Simulation summary

Cu2ZnSiTeS3 (Cm) was studied in r²SCAN (remark: signs depend on the cell's orientation), where its piezoelectric stress coefficient (e31) equals 0.02 C/m², its piezoelectric stress coefficient (e32) equals -0.02 C/m², its piezoelectric stress coefficient (e33) equals 0.08 C/m² and its piezoelectric stress coefficient (e35) equals -0.02 C/m². Within r²SCAN, Zr3Ni4Bi4 (I-42m) (remark: signs depend on the cell's orientation) is found to have a piezoelectric stress coefficient (e14) of -0.16 C/m² and a piezoelectric stress coefficient (e36) of -0.14 C/m². Within r²SCAN+U and HSE06, Mn3TeO8 (P1) (remark: signs depend on the cell's orientation) is found to have a piezoelectric stress coefficient (e31) of 0.47 C/m², a piezoelectric stress coefficient (e32) of 0.36 C/m², a piezoelectric stress coefficient (e33) of -0.12 C/m², a piezoelectric stress coefficient (e34) of 0.14 C/m², a piezoelectric stress coefficient (e35) of 0.22 C/m² and a piezoelectric stress coefficient (e36) of -0.18 C/m². LaHfSbO6 (P312) was studied in r²SCAN (remark: signs depend on the cell's orientation), where its piezoelectric stress coefficient (e14) equals -0.11 C/m² and its piezoelectric stress coefficient (e22) equals 0.14 C/m². calcium D-gluconate (C2) was studied in r²SCAN+rVV10 and r²SCAN (remark: signs depend on the cell's orientation), where its piezoelectric stress coefficient (e14) equals -0.05 C/m², its piezoelectric stress coefficient (e16) equals 0.01 C/m², its piezoelectric stress coefficient (e21) equals -0.02 C/m², its piezoelectric stress coefficient (e22) equals 0.13 C/m², its piezoelectric stress coefficient (e23) equals 0.12 C/m² and its piezoelectric stress coefficient (e25) equals -0.06 C/m². Within r²SCAN, HfAuIn (F-43m) (remark: signs depend on the cell's orientation) is found to have a piezoelectric stress coefficient (e14) of 0.21 C/m². Ba2AuP (R3m) was studied in r²SCAN+rVV10 and r²SCAN (remark: signs depend on the cell's orientation), where its piezoelectric stress coefficient (e15) equals -0.03 C/m², its piezoelectric stress coefficient (e22) equals -0.03 C/m², its piezoelectric stress coefficient (e31) equals 0.07 C/m² and its piezoelectric stress coefficient (e33) equals -0.18 C/m². Zr11VO24 (P1) was studied in r²SCAN+U and HSE06 (remark: signs depend on the cell's orientation), where its piezoelectric stress coefficient (e31) equals 0.10 C/m², its piezoelectric stress coefficient (e32) equals -0.13 C/m², its piezoelectric stress coefficient (e33) equals 0.41 C/m², its piezoelectric stress coefficient (e34) equals -0.03 C/m², its piezoelectric stress coefficient (e35) equals 0.01 C/m² and its piezoelectric stress coefficient (e36) equals 0.05 C/m². BaAg2TiSe3S (P1) was studied in r²SCAN+rVV10 and r²SCAN (remark: signs depend on the cell's orientation), where its piezoelectric stress coefficient (e21) equals 0.01 C/m², its piezoelectric stress coefficient (e22) equals 0.05 C/m², its piezoelectric stress coefficient (e23) equals -0.07 C/m², its piezoelectric stress coefficient (e24) equals -0.02 C/m², its piezoelectric stress coefficient (e25) equals 0.03 C/m² and its piezoelectric stress coefficient (e26) equals 0.22 C/m². Within r²SCAN+rVV10 and r²SCAN, selenium monosulfide (C2) (remark: signs depend on the cell's orientation) is found to have a piezoelectric stress coefficient (e14) of 0.11 C/m², a piezoelectric stress coefficient (e16) of 0.13 C/m², a piezoelectric stress coefficient (e21) of 0.10 C/m², a piezoelectric stress coefficient (e22) of 0.14 C/m², a piezoelectric stress coefficient (e23) of 0.15 C/m² and a piezoelectric stress coefficient (e25) of 0.16 C/m². CoCr2Se3S (Cm) was studied in r²SCAN and HSE06 (remark: signs depend on the cell's orientation), where its piezoelectric stress coefficient (e11) equals 0.00 C/m², its piezoelectric stress coefficient (e12) equals -0.07 C/m², its piezoelectric stress coefficient (e13) equals 0.07 C/m², its piezoelectric stress coefficient (e15) equals 0.08 C/m², its piezoelectric stress coefficient (e24) equals 0.01 C/m² and its piezoelectric stress coefficient (e26) equals 0.02 C/m². Within r²SCAN+rVV10 and r²SCAN, monocarbonate AFm (Ca4Al2(CO3)(OH)12·5H2O) (remark: signs depend on the cell's orientation) is found to have a piezoelectric stress coefficient (e21) of -0.03 C/m², a piezoelectric stress coefficient (e22) of -0.05 C/m², a piezoelectric stress coefficient (e23) of -0.10 C/m², a piezoelectric stress coefficient (e24) of -0.03 C/m², a piezoelectric stress coefficient (e25) of 0.00 C/m² and a piezoelectric stress coefficient (e26) of -0.03 C/m².